CuGeTa in P6_3/mmc, using the ZrCuGe cell parameters; DFT-r2SCAN (remark: without LO-TO splitting); ω_max(Γ) 263 cm-1
Sc2Ag3 in I4/mmm; DFT-PBEsol; C33 135.8 GPa; C44 49.71 GPa; ν_H 0.342
Ca2Se4Si in Ama2; r²SCANh; calculated energy band gap 3.4 eV
C5Nb2Si2Zr in P3m1; DFT-PBEsol; E_f 0.0 eV per atom
AsCsHg4P2 in P4/mmm; DFT-r2SCAN; frequency of the lowest Γ-point optical mode (negative values denote imaginary frequencies) -35.26 cm-1
AgIrS2 in P-3m1; r²SCAN+D3(BJ)-ATM; harmonic average of the effective mass of holes over crystal directions 0.408 m_e
As4BeGe2Zn in I-4; DFT-r2SCAN; harmonic average of the effective mass of holes over crystal directions 0.164 m_e
BiInO3 in Pna21, +2.4% biaxial strain in the (001) plane; DD-r²SCANH; calculated minimum direct energy gap 4.654 eV
B4N3As in P3m1, +1.2% biaxial strain in the (0001) plane; BLYP; mean atomic volume 8 A^3/atom
O3PtSr in P6_322; DFT-r2SCAN (remark: doubtful); electron band mass 1.59 m_e
Al4Ir2MoNb in P-4m2; PET-OMat-S (machine-learned potential); frequency of the lowest Γ-point optical mode (negative values denote imaginary frequencies) 71.19 cm-1
Ca4HIN2 in R-3m; DFT-r2SCAN; mean atomic volume 19 A^3/atom
Cu2O4Sc in I4_1/a; DFT-r2SCAN; E_f -1.8 eV per atom
Cu3S3SeV in R3m, uniaxial strain ε = -0.75% along [11-20]; vdW-DF3-opt2; strain energy per atom 0.324 meV atom⁻¹; applied uniaxial stress (σ > 0 for tension) -0.448 GPa
SrAu2As2 in I4/mmm; HSE12s; DOS within ~0.2 eV of E_F 0.300 states/eV per atom
PdTa4 in Fmmm; PET-OMAD-S (machine-learned potential); Voigt–Reuss–Hill shear modulus 49.03 GPa; E_Hill 135.5 GPa; ν_H 0.382; aggregate compressional wave velocity V_P 3.974 km/s; transverse sound velocity v_t of the polycrystalline aggregate 1.738 km/s; θ_D from the mean sound velocity 227.3 K
Mo3V in Cmcm; DFT-r2SCAN; mean atomic volume 15 A^3/atom
Hf2O8SiSn in C2/m; DFT-HSE06; calculated energy band gap 3.7 eV
Ag3La4Zn in P4/mmm, P = 4 GPa; DFT-HSE06; mean atomic volume 26 A^3/atom
As2Bi6La3Sb in C2/m; DFT (LDA); mean atomic volume 28 A^3/atom
Al2Ga3P4Sb in R3m; GFN1-xTB (tight binding); mean atomic volume 23 A^3/atom
O5Ta2 in C2/m, +1% equibiaxial strain in (100); DFT-PBEsol (remark: without LO-TO splitting); ω_max(Γ) 971 cm-1
At3KRb2 in P-3m1; r²SCAN+SOC; electron band mass 0.27 m_e
PtRhB2 in I-4m2; DFT-HSE06 (remark: doubtful: the cell is unstable against strain in DFT); C11 244.7 GPa; C12 331.2 GPa; C13 124.7 GPa; C33 217.3 GPa; C44 17.49 GPa